Simulation summary

| crystal | symmetry | case | method | remark | result |
|---|---|---|---|---|---|
| monoclinic Al5InN6 | P2/m, #10 | - | DFT-r2SCAN | - | computed E_gap 3.93 eV |
| Hg2MgZn3Se6 | P1 | P1 order with 50% unlike pairs | HSE06@PBE | - | computed E_gap 1.46 eV |
| cubic Ni2PdSn | Fm-3m, #225 | - | DFT-PBE | - | computed E_gap 0.00 eV |
| L10 NiCu | P4/mmm | - | DFT-PBEsol | - | mean Fermi velocity ⟨vF⟩ 2.940 10⁵ m/s; intraband plasma frequency ωp (isotropic average) 5.883 eV; free-carrier plasma energy in the ab plane 6.134 eV; Drude plasma energy ħω_p along the c axis 5.344 eV; orientationally averaged ρλ figure of merit 6.516 10⁻¹⁶ Ω m²; in-plane ρ0 × λ (⊥ c) 5.809 10⁻¹⁶ Ω m² |
| TaMoTe4 | P-6m2 | +2.4% biaxial strain in the (0001) plane | r2SCAN+rVV10 | - | electronic DOS in a window of about ±0.2 eV centered on the Fermi energy 0.494 states/eV per atom |
| rhombohedral Ba3MnGaO6 | R-3c, #167 | - | DFT-r2SCAN | - | computed E_CBM − E_VBM over the mesh k-points only (may exceed the true Eg, taken as 0 if below 0.1 eV) 0.00 eV |
| BiSbS3 | P3m1 | - | rev-vdW-DF2 | - | D_calc 5.513 g/cm3; average nearest-neighbor distance ⟨dNN⟩ 2.750 angstrom; length of lattice vector a 3.967 angstrom; cell length c 9.437 angstrom; mean bond length between the Bi site and its 4 nearest neighbours 2.792 angstrom |
| Cr5Te8 | C2/m | - | DFT (LDA) | - | length of lattice vector a 11.20 angstrom; lattice parameter b 7.718 angstrom; cell length c 8.706 angstrom; D_calc 7.364 g/cm3; average nearest-neighbor distance ⟨dNN⟩ 2.633 angstrom; lattice angle β of the conventional cell 129.9 degrees |
| In2AlAs3 | P3m1 | - | PBE+D3(BJ) | - | ΔHf -0.23 eV/atom |
| cubic TiNb3Li4 | Im-3m, #229 | - | DFT-r2SCAN | without LO-TO splitting | highest-frequency Γ mode without LO–TO splitting 478 cm⁻¹ |
| tetragonal KMgSb | P4/nmm, #129 | -1% biaxial strain in the (001) plane | DFT-PBE | - | perpendicular strain ε⊥ along the (001) normal 0.764 % |
| Zn5Se2Te3 | I-4m2 | +3% uniaxial strain along [001] | DFT-PBE | - | average Poisson strain -1.012 % |